Calculated properties

Calculations on Zr on Hf's site next to a vacancy of O in monoclinic HfO2 in P21/c (charge 0, on the O site with 4 Hf at 2.14 to 2.25 Å) with r²SCAN (remark: such values missed their lab check, which had only other elements; the frozen core may make Hf's shifts 10 to 20% too large) yield an initial-state Hf 4f binding-energy shift from the perfect crystal (one atom 2.6 Å from the defect's centre) of -0.11 eV, an initial-state Hf 4f binding-energy shift from the perfect crystal (one atom 2.7 Å from the defect's centre, the lower in value of 2 sorts there) of -0.31 eV, an initial-state Hf 4f binding-energy shift from the perfect crystal (one atom 2.7 Å from the defect's centre, the higher in value of 2 sorts there) of -0.11 eV and an initial-state Hf 4f binding-energy shift from the perfect crystal (one atom 3.8 Å from the defect's centre) of -0.02 eV.